Relaxed structures from a DFT study of CoSi2 (Fm-3m); fluorite-type structure, in shear on (111) along [11-2]

They can include metastable forms, forms that only their symmetry keeps from distorting, and reference structures, such as a clean host or a free molecule. Many lattices were held, and may come from another functional.

The crystal (CoSi2), relaxed in r2SCAN with its shear strain held at 1.4% and its other strains free:
{"group": "C2/m", "cell": {"a": 6.477, "b": 3.764, "c": 3.779, "beta": 125.53}, "sites": [["Co", "2a", 0, 0, 0], ["Si", "4i", 0.2494, 0, 0.7488]]}

The crystal (CoSi2), relaxed in r2SCAN with its shear strain held at 3.5% and its other strains free:
{"group": "C2/m", "cell": {"a": 6.432, "b": 3.776, "c": 3.813, "beta": 125.91}, "sites": [["Co", "2a", 0, 0, 0], ["Si", "4i", 0.2488, 0, 0.747]]}

The crystal (CoSi2), relaxed in r2SCAN with its shear strain held at 7% and its other strains free:
{"group": "C2/m", "cell": {"a": 6.359, "b": 3.798, "c": 3.87, "beta": 126.52}, "sites": [["Co", "2a", 0, 0, 0], ["Si", "4i", 0.248, 0, 0.7438]]}

The crystal (CoSi2), relaxed in r2SCAN with its shear strain held at 10.5% and its other strains free:
{"group": "C2/m", "cell": {"a": 6.289, "b": 3.819, "c": 3.93, "beta": 127.1}, "sites": [["Co", "2a", 0, 0, 0], ["Si", "4i", 0.2476, 0, 0.7404]]}

The crystal (CoSi2), relaxed in r2SCAN with its shear strain held at 14% and its other strains free:
{"group": "C2/m", "cell": {"a": 6.224, "b": 3.838, "c": 3.993, "beta": 127.64}, "sites": [["Co", "2a", 0, 0, 0], ["Si", "4i", 0.2472, 0, 0.736]]}

The crystal (CoSi2), relaxed in r2SCAN with its shear strain held at 17.5% and its other strains free:
{"group": "C2/m", "cell": {"a": 6.162, "b": 3.858, "c": 4.06, "beta": 128.17}, "sites": [["Co", "2a", 0, 0, 0], ["Si", "4i", 0.2472, 0, 0.7309]]}

The crystal (CoSi2), relaxed in r2SCAN with its shear strain held at 21% and its other strains free:
{"group": "C2/m", "cell": {"a": 6.087, "b": 3.875, "c": 4.128, "beta": 128.4}, "sites": [["Co", "2a", 0, 0, 0], ["Si", "4i", 0.2476, 0, 0.7212]]}

The crystal (CoSi2), relaxed in r2SCAN with its shear strain held at 24.5% and its other strains free:
{"group": "C2/m", "cell": {"a": 6.01, "b": 3.892, "c": 4.199, "beta": 128.62}, "sites": [["Co", "2a", 0, 0, 0], ["Si", "4i", 0.2489, 0, 0.7099]]}

The crystal (CoSi2), relaxed in r2SCAN with its shear strain held at 28% and its other strains free:
{"group": "C2/m", "cell": {"a": 5.966, "b": 3.906, "c": 4.28, "beta": 129.16}, "sites": [["Co", "2a", 0, 0, 0], ["Si", "4i", 0.2498, 0.5, 0.3004]]}

The crystal (CoSi2), relaxed in r2SCAN with its shear strain held at 35% and its other strains free:
{"group": "C2/m", "cell": {"a": 6.035, "b": 3.924, "c": 4.475, "beta": 131.59}, "sites": [["Co", "2a", 0, 0, 0], ["Si", "4i", 0.2479, 0.5, 0.3175]]}

The crystal (CoSi2), relaxed in r2SCAN with its shear strain held at 33.25% and its other strains free:
{"group": "C2/m", "cell": {"a": 5.994, "b": 3.922, "c": 4.42, "beta": 130.84}, "sites": [["Co", "2a", 0, 0, 0], ["Si", "4i", 0.2481, 0.5, 0.3134]]}

The crystal (CoSi2), relaxed in r2SCAN with its shear strain held at 31.5% and its other strains free:
{"group": "C2/m", "cell": {"a": 5.971, "b": 3.917, "c": 4.371, "beta": 130.16}, "sites": [["Co", "2a", 0, 0, 0], ["Si", "4i", 0.2486, 0.5, 0.3094]]}

The crystal (CoSi2), relaxed in PBEsol with its shear strain held at 1.4% and its other strains free:
{"group": "C2/m", "cell": {"a": 6.479, "b": 3.765, "c": 3.781, "beta": 125.52}, "sites": [["Co", "2a", 0, 0, 0], ["Si", "4i", 0.2494, 0, 0.7488]]}

The crystal (CoSi2), relaxed in PBEsol with its shear strain held at 3.5% and its other strains free:
{"group": "C2/m", "cell": {"a": 6.434, "b": 3.777, "c": 3.814, "beta": 125.89}, "sites": [["Co", "2a", 0, 0, 0], ["Si", "4i", 0.2488, 0, 0.747]]}

The crystal (CoSi2), relaxed in PBEsol with its shear strain held at 7% and its other strains free:
{"group": "C2/m", "cell": {"a": 6.36, "b": 3.798, "c": 3.871, "beta": 126.5}, "sites": [["Co", "2a", 0, 0, 0], ["Si", "4i", 0.248, 0, 0.7438]]}

The crystal (CoSi2), relaxed in PBEsol with its shear strain held at 10.5% and its other strains free:
{"group": "C2/m", "cell": {"a": 6.29, "b": 3.819, "c": 3.931, "beta": 127.07}, "sites": [["Co", "2a", 0, 0, 0], ["Si", "4i", 0.2475, 0, 0.7405]]}

The crystal (CoSi2), relaxed in PBEsol with its shear strain held at 14% and its other strains free:
{"group": "C2/m", "cell": {"a": 6.222, "b": 3.838, "c": 3.994, "beta": 127.58}, "sites": [["Co", "2a", 0, 0, 0], ["Si", "4i", 0.2472, 0, 0.7363]]}

The crystal (CoSi2), relaxed in PBEsol with its shear strain held at 17.5% and its other strains free:
{"group": "C2/m", "cell": {"a": 6.159, "b": 3.857, "c": 4.059, "beta": 128.11}, "sites": [["Co", "2a", 0, 0, 0], ["Si", "4i", 0.2473, 0, 0.7317]]}

The crystal (CoSi2), relaxed in PBEsol with its shear strain held at 21% and its other strains free:
{"group": "C2/m", "cell": {"a": 6.104, "b": 3.873, "c": 4.131, "beta": 128.64}, "sites": [["Co", "2a", 0, 0, 0], ["Si", "4i", 0.2475, 0, 0.726]]}

The crystal (CoSi2), relaxed in PBEsol with its shear strain held at 24.5% and its other strains free:
{"group": "C2/m", "cell": {"a": 6.004, "b": 3.891, "c": 4.197, "beta": 128.6}, "sites": [["Co", "2a", 0, 0, 0], ["Si", "4i", 0.2489, 0, 0.7128]]}

The crystal (CoSi2), relaxed in PBEsol with its shear strain held at 28% and its other strains free:
{"group": "C2/m", "cell": {"a": 5.93, "b": 3.907, "c": 4.271, "beta": 128.85}, "sites": [["Co", "2a", 0, 0, 0], ["Si", "4i", 0.2492, 0.5, 0.2982]]}

The crystal (CoSi2), relaxed in PBEsol with its shear strain held at 35% and its other strains free:
{"group": "C2/m", "cell": {"a": 5.956, "b": 3.933, "c": 4.452, "beta": 131.12}, "sites": [["Co", "2a", 0, 0, 0], ["Si", "4i", 0.2463, 0.5, 0.3146]]}

The crystal (CoSi2), relaxed in PBEsol with its shear strain held at 38.5% and its other strains free:
{"group": "C2/m", "cell": {"a": 6.067, "b": 3.931, "c": 4.474, "beta": 131.48}, "sites": [["Co", "2a", 0, 0, 0], ["Si", "4i", 0.0761, 0.5, 0.3227]]}

The crystal (CoSi2), relaxed in PBEsol with its shear strain held at 31.5% and its other strains free:
{"group": "C2/m", "cell": {"a": 5.92, "b": 3.92, "c": 4.357, "beta": 129.81}, "sites": [["Co", "2a", 0, 0, 0], ["Si", "4i", 0.2477, 0.5, 0.3063]]}

The crystal (CoSi2), relaxed in RPBE with its shear strain held at 1.4% and its other strains free:
{"group": "C2/m", "cell": {"a": 6.566, "b": 3.817, "c": 3.831, "beta": 125.54}, "sites": [["Co", "2a", 0, 0, 0], ["Si", "4i", 0.2495, 0, 0.7488]]}

The crystal (CoSi2), relaxed in RPBE with its shear strain held at 3.5% and its other strains free:
{"group": "C2/m", "cell": {"a": 6.52, "b": 3.829, "c": 3.865, "beta": 125.92}, "sites": [["Co", "2a", 0, 0, 0], ["Si", "4i", 0.2488, 0, 0.747]]}

The crystal (CoSi2), relaxed in RPBE with its shear strain held at 7% and its other strains free:
{"group": "C2/m", "cell": {"a": 6.445, "b": 3.852, "c": 3.922, "beta": 126.53}, "sites": [["Co", "2a", 0, 0, 0], ["Si", "4i", 0.248, 0, 0.7438]]}

The crystal (CoSi2), relaxed in RPBE with its shear strain held at 10.5% and its other strains free:
{"group": "C2/m", "cell": {"a": 6.374, "b": 3.875, "c": 3.982, "beta": 127.12}, "sites": [["Co", "2a", 0, 0, 0], ["Si", "4i", 0.2475, 0, 0.7404]]}

The crystal (CoSi2), relaxed in RPBE with its shear strain held at 14% and its other strains free:
{"group": "C2/m", "cell": {"a": 6.305, "b": 3.895, "c": 4.046, "beta": 127.62}, "sites": [["Co", "2a", 0, 0, 0], ["Si", "4i", 0.2472, 0, 0.7358]]}

The crystal (CoSi2), relaxed in RPBE with its shear strain held at 17.5% and its other strains free:
{"group": "C2/m", "cell": {"a": 6.238, "b": 3.914, "c": 4.112, "beta": 128.1}, "sites": [["Co", "2a", 0, 0, 0], ["Si", "4i", 0.2472, 0, 0.7304]]}

The crystal (CoSi2), relaxed in RPBE with its shear strain held at 21% and its other strains free:
{"group": "C2/m", "cell": {"a": 6.155, "b": 3.929, "c": 4.181, "beta": 128.25}, "sites": [["Co", "2a", 0, 0, 0], ["Si", "4i", 0.2476, 0, 0.7203]]}

The crystal (CoSi2), relaxed in RPBE with its shear strain held at 24.5% and its other strains free:
{"group": "C2/m", "cell": {"a": 6.066, "b": 3.946, "c": 4.252, "beta": 128.32}, "sites": [["Co", "2a", 0, 0, 0], ["Si", "4i", 0.249, 0, 0.7089]]}

The crystal (CoSi2), relaxed in RPBE with its shear strain held at 28% and its other strains free:
{"group": "C2/m", "cell": {"a": 6.014, "b": 3.96, "c": 4.332, "beta": 128.83}, "sites": [["Co", "2a", 0, 0, 0], ["Si", "4i", 0.2496, 0.5, 0.301]]}

The crystal (CoSi2), relaxed in RPBE with its shear strain held at 35% and its other strains free:
{"group": "C2/m", "cell": {"a": 6.077, "b": 3.984, "c": 4.524, "beta": 131.37}, "sites": [["Co", "2a", 0, 0, 0], ["Si", "4i", 0.2475, 0.5, 0.3166]]}

The crystal (CoSi2), relaxed in RPBE with its shear strain held at 31.5% and its other strains free:
{"group": "C2/m", "cell": {"a": 6.027, "b": 3.973, "c": 4.423, "beta": 129.99}, "sites": [["Co", "2a", 0, 0, 0], ["Si", "4i", 0.2484, 0.5, 0.3084]]}
